Simulation summary

Task: estimate the r2SCAN+rVV10 result for tricarbonyl(trimethylenemethane)ruthenium adsorbed on H-terminated Si(110) (one H per top-layer Si atom) (1.25 nm² surface unit cell) (remark: not checked against measurements).
Answer: molecular adsorption energy (negative if bound) -0.37 eV

Task: estimate the transition-state theory on rev-vdW-DF2//r2SCAN+rVV10 result for the reaction O-H* + RuCpEt(CO)2 → O-RuEt(CO)2* + CpH (RuCpEt(CO)2 = dicarbonyl(cyclopentadienyl)(ethyl)ruthenium) at a full inhibitor layer of bis(dimethylamino)dimethylsilane (bound by SiMe2(NMe2)2 + H* → SiC4H12N* + C2H7N; 2.1 per nm²) on amorphous SiO2 with 4.1 OH per nm² (1.45 nm² cell, gas at 10 Pa) (remark: not checked against measurements; an unconfirmed saddle; one patch of a glass that a learned potential made; the separated products may be too high; the slab has a lower form; with estimated vibrations).
Answer: log10 of the net turnover frequency in s⁻¹ at 150 °C, neglecting competing reactions -22.4, log10 of the net turnover frequency in s⁻¹ at 250 °C, neglecting competing reactions -18.5 and log10 of the net turnover frequency in s⁻¹ at 350 °C, neglecting competing reactions -15.8

Q: What does transition-state theory on optB88-vdW//r2SCAN+rVV10 give for the reaction Hf(OiPr)4 → C12H27HfO4* + H* (by C-H scission; Hf(OiPr)4 = tetraisopropoxohafnium) at a full inhibitor layer of butanethiol (bound by BuSH → C4H9S* + ½ H2; 6.1 per nm²) on bare W(110) (1.48 nm² cell, gas at 10 Pa) (remark: not checked against measurements; from a constrained structure, not a true saddle; the final products' energy is unknown; the inhibitors move aside, over an unknown barrier; with estimated vibrations)?
A: The log10 of the net turnover frequency in s⁻¹ at 150 °C, neglecting competing reactions is -50.7, the log10 of the net turnover frequency in s⁻¹ at 250 °C, neglecting competing reactions is -42.3 and the log10 of the net turnover frequency in s⁻¹ at 350 °C, neglecting competing reactions is -36.5.

Q: What does transition-state theory on HSE06-D3(BJ)//r2SCAN+rVV10 give for the reaction MoF6 → MoF5* + F* on hydroxylated monoclinic HfO2(-111) surface with 2.3 terminal and 2.3 bridging OH groups per nm² (cell footprint 1.31 nm², gas pressure set to 10 Pa) (remark: r2SCAN+rVV10 missed its lab check on sticking probabilities; a higher saddle may lie on the way; an unconfirmed saddle; from a constrained structure, not a true saddle; includes a rearrangement of the surface; other bonds change too; the adsorbed and transition states count from slightly different forms of the surface; the adsorbed molecule has a nearly broken bond)?
A: The log10 of the forward rate constant from the adsorbed state (s⁻¹) at 250 °C is 4.4.

Q: What does r2SCAN+rVV10 give for Mo(CO)6 adsorbed on a full inhibitor layer of acetylacetone (enol) (bound by Hacac → C5H7O2* + ½ H2; 3.4 per nm²), less one molecule per cell, on clean TiN(100) (1.78 nm² surface unit cell)?
A: The d(C_mol···H_inh), shortest is 2.42 Å, the Δz of the precursor's Mo from the undisturbed layer's top heavy atom, positive above it is 2.3 Å and the net Bader charge of the adsorbed molecule is -0.11 e.

Task: estimate the rev-vdW-DF2//r2SCAN+rVV10 result for the reaction HfI4 → HfI3* + I* at a full inhibitor layer of butylphosphonic acid (bound by BuPO3H2 → PC4H10O3* + ½ H2; 5.4 per nm²), less one molecule per cell, on bare Cu(111) slab (1.48 nm² surface unit cell) (remark: not checked against measurements; a lower path may exist; from a constrained structure, not a true saddle; the inhibitors move aside, over an unknown barrier; the reference layer relaxed to a lower form; the top may be a constrained point on the way into the layer).
Answer: saddle-point energy relative to the isolated reactants 2.17 eV and transition-state energy difference between the inhibited and uninhibited surfaces (inhibited − uninhibited, each at its best site) 4.14 eV

Q: What does r2SCAN+rVV10 give for the reaction Co(iPr-amd)2 → C16H33CoN4* + H* (by C-H scission; Co(iPr-amd)2 = bis(N,N'-diisopropylacetamidinato)cobalt) on bare Ru(0001) slab (1.57 nm² surface unit cell) (remark: not checked against measurements)?
A: The energy of the adsorbed products relative to the separated reactants, with surface annealing is -4.62 eV.

Task: estimate the r2SCAN+rVV10 result for MoCl5 adsorbed on a full inhibitor layer of acetic acid (bound by AcOH + OH* → C2H3O2* + H2O; 3.4 per nm²), less one molecule per cell, on amorphous WO3 with 4.1 × 10¹⁴ OH/cm² (model of W native oxide) (1.46 nm² surface unit cell) (remark: not checked against measurements; one patch of a glass that a learned potential made).
Answer: molecular adsorption energy (negative if bound) -1.09 eV